compound, symmetry, case, theory, remark, low-frequency dielectric constant, observed
rhombohedral barium metatitanate, "R3m, #160", under biaxial strain of +0.8% in the (11-20) plane, r²SCAN, -, 34, "unstrained BaTiO3 (trigonal, R3m): static permittivity = 500 (173 to 203 K, approximate, below 1e8 Hz)"
Al2AsB2P3, "Pm, #6", -, PBEsol, doubtful, 12, -
BaCdOPo, P63mc, +2.25% biaxial strain in the (10-10) plane, r²SCAN, doubtful, 14, -
ordered Al0.25In0.75P, "P-43m, #215", -, r²SCAN, -, 12, -
F4LaRb, "P4/mmm, #123", -, PBEsol, -, 8, -
KInF2Cl2, P4/mmm, -, PBEsol, -, 11, -
HfMgO5Si, "Cc, #9", under an applied pressure of 12 GPa, r²SCAN, -, 10, -
MgGa2HfO6, R3, -, r²SCAN, -, 15, -